Computed values

Q: What does GFN1-xTB (tight binding) give for orthorhombic V<sub>4</sub>CN<sub>3</sub> in No. 47?
A: The Voigt–Reuss–Hill shear modulus is 83.16 GPa and the Young's modulus E in the Hill approximation is 216.2 GPa.

Q: What does SevenNet-l3i5 (machine-learned potential) give for tetragonal TiHfCN in No. 123?
A: The Voigt–Reuss–Hill shear modulus is 164.7 GPa, the Young's modulus E in the Hill approximation is 409.8 GPa, the elastic stiffness coefficient c<sub>11</sub> is 449.4 GPa, the elastic stiffness coefficient c<sub>12</sub> is 169.8 GPa, the elastic stiffness coefficient c<sub>13</sub> is 140.2 GPa and the elastic stiffness coefficient c<sub>33</sub> is 621.0 GPa.

Task: estimate the PET-OMat-S+D3(BJ) (machine-learned potential) result for cubic Hg<sub>4</sub>Te<sub>3</sub>Se in No. 215.
Answer: Voigt–Reuss–Hill shear modulus 12.51 GPa, Young's modulus E in the Hill approximation 33.94 GPa, elastic stiffness coefficient c<sub>11</sub> 48.83 GPa, elastic stiffness coefficient c<sub>12</sub> 34.93 GPa, elastic stiffness coefficient c<sub>44</sub> 18.52 GPa and polycrystalline Poisson's ratio ν (Hill average) 0.357

Task: estimate the PET-OMat-S (machine-learned potential) result for trigonal In<sub>2</sub>AlP<sub>3</sub> in No. 156.
Answer: Voigt–Reuss–Hill shear modulus 35.41 GPa, Young's modulus E in the Hill approximation 90.02 GPa, elastic stiffness coefficient c<sub>11</sub> 118.2 GPa, elastic stiffness coefficient c<sub>12</sub> 42.23 GPa, elastic stiffness coefficient c<sub>13</sub> 34.52 GPa and elastic stiffness coefficient c<sub>33</sub> 130.9 GPa

Q: What does SevenNet-l3i5 (machine-learned potential) give for rhombohedral Cu<sub>3</sub>Al<sub>2</sub>S<sub>6</sub> in No. 146?
A: The Voigt–Reuss–Hill shear modulus is 17.64 GPa, the Young's modulus E in the Hill approximation is 46.91 GPa, the elastic stiffness coefficient c<sub>11</sub> is 66.43 GPa, the elastic stiffness coefficient c<sub>12</sub> is 32.34 GPa, the elastic stiffness coefficient c<sub>13</sub> is 31.86 GPa and the elastic stiffness coefficient c<sub>33</sub> is 92.33 GPa.

Q: What does PET-MAD-S 1.6 (machine-learned potential) give for Ga2AlSbAs2 in P3m1?
A: The Voigt–Reuss–Hill shear modulus is 34.77 GPa, the Young's modulus E in the Hill approximation is 86.96 GPa, the elastic stiffness coefficient c<sub>11</sub> is 107.8 GPa, the elastic stiffness coefficient c<sub>12</sub> is 33.91 GPa, the elastic stiffness coefficient c<sub>13</sub> is 29.03 GPa and the elastic stiffness coefficient c<sub>33</sub> is 123.5 GPa.

Task: estimate the DFT-PBEsol result for hexagonal GaTaC<sub>2</sub> in No. 186.
Answer: Voigt–Reuss–Hill shear modulus 62.48 GPa, Young's modulus E in the Hill approximation 166.2 GPa, elastic stiffness coefficient c<sub>11</sub> 282.1 GPa, elastic stiffness coefficient c<sub>12</sub> 130.2 GPa and elastic stiffness coefficient c<sub>13</sub> 91.08 GPa

Q: What does PET-OMAD-S (machine-learned potential) give for Ga3P2As in I-4m2 (on the lattice of In3P2As)?
A: The Voigt–Reuss–Hill shear modulus is 32.80 GPa, the Young's modulus E in the Hill approximation is 67.17 GPa, the elastic stiffness coefficient c<sub>11</sub> is 68.78 GPa, the elastic stiffness coefficient c<sub>12</sub> is -2.62 GPa, the elastic stiffness coefficient c<sub>13</sub> is 4.68 GPa and the elastic stiffness coefficient c<sub>33</sub> is 60.62 GPa.

Task: estimate the DFT (LDA) result for cubic magnesium germanide.
Answer: Voigt–Reuss–Hill shear modulus 46.83 GPa, Young's modulus E in the Hill approximation 110.3 GPa, elastic stiffness coefficient c<sub>11</sub> 120.5 GPa, elastic stiffness coefficient c<sub>12</sub> 25.21 GPa and elastic stiffness coefficient c<sub>44</sub> 46.31 GPa
Experimentally, it has a shear modulus of 46.8 GPa (Voigt average from measured stiffnesses), a C11 of 118 GPa (single crystal, 298 K, adiabatic), a C12 of 23 GPa and a C44 of 47 GPa (single crystal, 298 K, adiabatic).

Task: estimate the DFT (LDA) result for monoclinic sodium chromite in No. 12.
Answer: Voigt–Reuss–Hill shear modulus 88.32 GPa, Young's modulus E in the Hill approximation 220.0 GPa, highest spin moment of any atom 2.198 μ_B, polycrystalline Poisson's ratio ν (Hill average) 0.246, speed of sound (longitudinal, polycrystalline) 7.485 km/s and transverse wave speed c<sub>T</sub> in a polycrystalline solid 4.347 km/s

Q: What does PET-OMat-S+D3(BJ) (machine-learned potential) give for hexagonal indium monotelluride in No. 194 (at 2 GPa)?
A: The Voigt–Reuss–Hill shear modulus is 10.03 GPa, the Young's modulus E in the Hill approximation is 27.50 GPa, the elastic stiffness coefficient c<sub>11</sub> is 56.01 GPa, the elastic stiffness coefficient c<sub>12</sub> is 25.96 GPa, the elastic stiffness coefficient c<sub>13</sub> is 22.06 GPa and the elastic stiffness coefficient c<sub>33</sub> is 66.29 GPa.

Task: estimate the SevenNet-l3i5 (machine-learned potential) result for Ca2HfRuO6 in #12.
Answer: Voigt–Reuss–Hill shear modulus 61.57 GPa, Young's modulus E in the Hill approximation 164.7 GPa, polycrystalline Poisson's ratio ν (Hill average) 0.337, speed of sound (longitudinal, polycrystalline) 6.426 km/s, transverse wave speed c<sub>T</sub> in a polycrystalline solid 3.184 km/s and Debye temperature from elastic wave velocities 458.9 K